Computed values

Formula  System  Functional  Remark  Result
Ru(0001), with a quarter layer of O in hcp hollows (2×2) versus amorphous SiO2 with 4.1 OH per nm²  initial uptake of tricarbonyl(trimethylenemethane)ruthenium with no inhibitor, gas-phase precursor at a pressure of 10 Pa  transition-state theory on rev-vdW-DF2//r2SCAN+rVV10 (no better than guessing on published processes)  this method missed its lab check on sticking probabilities; first steps on ideal surfaces, not a film's selectivity; one patch of a glass that a learned potential made; the limits are for a further step that takes 1 s or no time; the reference surface relaxed to a lower form; the slab has a lower form; this approach missed its lab check on selectivity; uptake on O-covered Ru may be too high  lower limit of log10 of the uptake rate on O-covered Ru over that on SiO2 (250 °C) 7.9; lower limit of log10 of the uptake rate on O-covered Ru over that on SiO2 (350 °C) 7.5; upper limit of log10 of the uptake rate on O-covered Ru over that on SiO2 (250 °C) 10.3; upper limit of log10 of the uptake rate on O-covered Ru over that on SiO2 (350 °C) 11.6
a-InGaZnO₄ at a low density of 4.75 g/cm³  O atom (bonded to 2 In and 1 Ga; 3.19 Å from the defect) at interstitial H (charge +1; as a hydroxyl; nearest metals Ga at 2.5 Å, In at 2.8 Å, In at 2.9 Å, In at 3.0 Å and In at 3.0 Å)  HSE06 on r2SCAN geometries  such values missed their lab check; a learned potential made the glass; includes a lasting rearrangement of the glass  nuclear quadrupole coupling constant C_Q of ¹⁷O 5.00 MHz